[optB88-vdW//rev-vdW-DF2] Al(CH3)2 + RhF6 → Al(CH3)2F + RhF5 reaction with all species adsorbed on Al/Rh-terminated RhAl(110) (remark: this method puts whole depositions too far uphill): reaction energy (each species adsorbed separately) = -4.32 eV
[r2SCAN+rVV10] polar orthorhombic ZrO2 with Ti substituting for 6.25% of the cations, Zr30Ti2O64 SQS supercell, one configuration, matched to the polar phase's (111) plane at -2% biaxial strain, own lowest-energy orientation: effective coordination number of Ti = 6.2, mean bond length of Ti = 2.017 Å, effective coordination number of Zr = 6.8, mean bond length of Zr = 2.130 Å, effective coordination number of O = 3.4, mean bond length of O = 2.120 Å
[HSE06] InGaZnO4 [P2/m], Sn on Ga's site next to interstitial O, Ga and Zn ordered in rows, charge 0, spin 1/2, about C1 symmetry (remark: this charge is never the stable one): net spin on all the Ga atoms = 0.00 electrons, net spin on all the In atoms = 0.00 electrons, net spin on all the O atoms = 1.02 electrons, net spin on all the Sn atoms = 0.00 electrons, net spin on all the Zn atoms = -0.01 electrons
[r2SCAN] SiC [#186], Si vacancy at the pure-edge threading dislocation with b = a, 4H form, slip vector 1/3⟨11-20⟩ on (1-100), line sense along [0001], best core structure found by energy, defect repeat distance along the line 10.1 Å (remark: this method missed its lab check in Si; may not be converged with the cell's size; a better reconstructed core would probably bind less; a neighbour fills the vacancy at the core or in the bulk): binding energy to the dislocation (positive if they attract, Fermi level 0.69 eV above the valence band) = 5.41 eV, binding energy to the dislocation (positive if they attract, Fermi level 1.38 eV above the valence band) = 6.16 eV
[r2SCAN+rVV10] wurtzite Ga0.75Sc0.25N with Gd on 12.5% of the cation sites, stress-free, one quasi-random Ga30Sc12Gd6N48 cell, uniform polarization reversal through the layered hexagonal structure (remark: 4f levels left out): volume per cation site (at the transition state) = 24.78 Å³, c/a ratio (at the transition state) = 1.331, calculated band gap (at the transition state) = 1.73 eV
[r2SCAN+rVV10] AgNbO3 with the defect pyrochlore structure, cell and ions fully relaxed at 0 GPa, P1 (remark: not checked against measurements; functionals give different forms of the defect-pyrochlore cell; the defect-pyrochlore cell's phonons weren't tested): shortest lattice constant = 9.758 Å, middle lattice constant = 10.789 Å, longest lattice constant = 10.832 Å, volume per formula unit = 71.15 Å³, largest displacement from an ideal site = 0.67 Å
[PBE0-D3(BJ)//ωB97X-D3(BJ)] gas-phase reaction e + (TaCl5)2 → e + TaCl5⁺ + TaCl5⁻ (remark: not checked against measurements): thermochemical threshold energy at 0 K = 8.33 eV
[ωB97M-V//ωB97X-D3(BJ)] reaction GeF2I2(g) → GeFI2(g) + F(g) (remark: not checked against measurements): bond dissociation energy at 0 K = 4.92 eV
[r2SCAN] S-for-Si substitution at the (114)[1-10] symmetric tilt grain boundary in WSi2 with the C11b structure, Si-site substitution, d = 1.9 Å from the GB plane, GB area per solute 0.82 nm² (remark: not checked against measurements): segregation energy from a substitutional site in bulk WSi2 (negative if bound) = -1.18 eV
[scalar-relativistic ωB97M-V] an isolated pair of neutral N and Cu atoms, lowest electronic state found, relative to the separate atoms (remark: not checked against measurements): interaction energy (0.4 Å apart) = 815.9 eV, interaction energy (0.45 Å apart) = 570.5 eV, interaction energy (0.5 Å apart) = 401.8 eV, interaction energy (0.6 Å apart) = 209.0 eV, interaction energy (0.7 Å apart) = 116.2 eV, interaction energy (0.8 Å apart) = 67.80 eV
[optB88-vdW//r2SCAN+rVV10] bare (110) face of tungsten, inhibitor layer of butanethiol (bound by BuSH → C4H9* + S* + ½ H2), slab cell with a surface area of 1.48 nm² (remark: r2SCAN+rVV10 missed its lab check on layers' densities and losses; the first product reacted further; this form may be reached only by further steps): saturation coverage (until sites run out or further molecules gain over 1.5 eV less than the first) = 3.4 molecules per nm²
[ωB97M-V//r2SCAN+rVV10] CO adsorbate on a fluorinated m-HfO2(-111) slab, 18.3 F atoms/nm², adsorbed as the whole molecule, 0.76 per square nanometre (remark: not checked against measurements; the surface is metastable, as it has a lower form): adsorption energy (negative if bound) = -0.37 eV